V3B4 in Immm, No. 71 was studied in r²SCAN, where its bulk modulus B equals 292 GPa.
Within r²SCAN, BaFeTe3 in C2, No. 5 is found to have a total magnetic moment per atom of 0.00 Bohr magnetons per atom.
Within r²SCAN, NaOsSiO5 in C2/c, No. 15 is found to have a mass per unit volume of 5.78 g/cm3, a decomposition energy (negative if stable) of -2 meV per atom and a cohesion energy of 5.55 eV/atom.
B4C in R-3m was studied in SCAN, where its mass per unit volume equals 1.12 g/cm3 and its Fermi-level density of states equals 0.22 per eV per atom. As measured, B4C (phase not stated) has a density of 2.51 g/cm³ (ceramic, hot pressed, under 0.1% apparent porosity, minor secondary phases).
Within GGA-PBEsol, VFeAu in P4/nmm is found to have a cell volume per atom of 13.6 Å³/atom.
FeCoAl3 in P4mm was studied in r²SCAN, where its total magnetic moment per atom equals 0.03 Bohr magnetons per atom.
LaVAl2 in Cmcm was studied in r²SCAN, where its cell volume per atom equals 22.0 Å³/atom.
Within HSE, Rb2KZrSeIF4 in I4mm, No. 107 is found to have a computed minimum direct band gap of 4.79 eV and a computed SOC-corrected band gap of 4.62 eV.